Computed values

crystal	system	method	remark	bond dissociation energy at 0 K [eV]
gas-phase dissociation BBr3(SMe2) → BBr3 + Me2S	-	B2GP-PLYP-D3(BJ)//ωB97X-D3(BJ)	not checked against measurements	0.86
splitting of a free CCl₃Br molecule into neutral CCl₂Br and Cl fragments	-	ωB97M-V//ωB97X-D3(BJ)	not checked against measurements	2.93
the gas-phase dissociation TiCp(NMe2) → TiCp + NMe2	-	PBE0-D3(BJ)//ωB97X-D3(BJ)	not checked against measurements; a ground state's spin is unsure	3.57
gas-phase dissociation 1-C4F8 → CF3CF2CFCF + F	parent molecule: octafluoro-1-butene	ωB97M-V//ωB97X-D3(BJ)	not checked against measurements	5.49